At the DFT (r2SCAN) level, Cu3La2PdZn4 (space group P-4m2) shows an intraband plasma frequency of 3.97 eV, a √⟨v_F²⟩ of 4.18 ×10⁵ m/s, a ρλ of 14.3 ×10⁻¹⁶ Ω m², a plasma frequency along the direction where it is lowest of 3.11 eV, a largest principal value of ωp of 4.34 eV and a ρλ product along the best axis of 11.7 ×10⁻¹⁶ Ω m².
According to DFT (r2SCAN), SrAg2PdF6 (space group P21/c) has an elastic stiffness C46 of 3.7 GPa.
At the DFT (r2SCAN) level, ScTiPd4Al2 (space group P4/mmm) shows a spectral reflectance R(λ) at 450 nm of 38 %, a spectral reflectance R(λ) at 550 nm of 45 %, a spectral reflectance R(λ) at 633 nm of 51 % and a spectral reflectance R(λ) at 650 nm of 51 %.
According to DFT (r2SCAN), Ni2PdSb (space group Pmmn) has a DOS at EF with SOC of 0.63 per eV per atom.
At the r2SCAN shifted to the HSE06 gap level, Na2PbS4U (space group P2/m) shows a zero-frequency electronic refractive index of 2.34, a high-frequency dielectric constant ε∞ of 5.47, a 589 nm refractive index of 2.47, an optical anisotropy Δn in the long-wavelength limit of 0.210, a birefringence at a wavelength of 589 nm of 0.290 and a direct absorption onset at α = 1 μm⁻¹ of 2.56 eV.
At the DFT (r2SCAN) level, VCr2Fe (space group F-43m) shows an average Bader volume of V of 11.3 Å³, an average Bader volume of Cr of 13.2 Å³ and an average Bader volume of Fe of 14.3 Å³.
At the DFT (r2SCAN) level, Ca2SnZn2 (space group Cmmm) shows an average Ca Bader charge of 1.33 e, an average Zn Bader charge of -0.65 e and an average Sn Bader charge of -1.37 e.
At the r2SCAN+rVV10 shifted to the HSE06 gap level, C7H7NO2 (space group P21) shows a zero-frequency electronic refractive index of 1.76, a high-frequency dielectric constant ε∞ of 3.08, a 589 nm refractive index of 1.79, an optical anisotropy Δn in the long-wavelength limit of 0.382, a birefringence at a wavelength of 589 nm of 0.420 and an Abbe number Vd of 26.
At the r2SCAN shifted to the HSE06 gap+SOC level, Ra2PoSe2 (space group I4/mmm) shows a zero-frequency electronic refractive index of 2.58, a high-frequency dielectric constant ε∞ of 6.64, a 589 nm refractive index of 2.92, an optical anisotropy Δn in the long-wavelength limit of 0.644, a birefringence at a wavelength of 589 nm of 0.927 and a direct absorption onset at α = 1 μm⁻¹ of 2.13 eV.
At the DFT (r2SCAN) level, Cr2GeS4 (space group Fd-3m) shows an interband imaginary permittivity ε″ at 0.5 eV of 8.1, an interband imaginary permittivity ε″ at 0.75 eV of 4.8, an interband imaginary permittivity ε″ at 1 eV of 12, an interband imaginary permittivity ε″ at 1.25 eV of 12, an interband imaginary permittivity ε″ at 1.5 eV of 6.8 and an interband imaginary permittivity ε″ at 2 eV of 5.8.
According to r2SCAN+rVV10, C12H12BN8O4PbRe (space group P-1) has an effective mass of electrons of 44.00 m₀.
According to r2SCAN+rVV10, At5BiSr4 (space group C2/m) has an E_hull of 0.0 meV per atom, a calculated density of 5.81 g/cm^3 and a DFT+SOC formation energy of -1.448 eV atom⁻¹.